Calculated properties

When a Zn atom (neighbours O at 1.93, 1.96, 2.17 and 2.38 Å; H at 1.66 Å; nearest metal In at 2.65 Å; 1.66 Å from the defect) at an O vacancy holding one H (charge -1; as H on metal; the missing O was bonded to 1 In, 1 Ga and 1 Zn; nearest metals Zn at 1.6 Å, In at 2.0 Å, Ga at 2.5 Å, Zn at 3.1 Å and Zn at 3.5 Å) in amorphous InGaZnO4 (cooled at 270 K/ps) is calculated with LAK ΔSCF on r²SCAN geometries (remark: not checked against measurements; a learned potential made the glass; it may ionize in a larger cell; metals trap two of the electrons, and in HSE06 such forms are almost never as stable as charge +1; includes a lasting rearrangement of the glass; without the cell's charged background, about 0.2 eV higher per unit of positive charge), the core-level Zn 2p binding-energy shift (relative to its element's mean in the defect-free film) is 0.25 eV.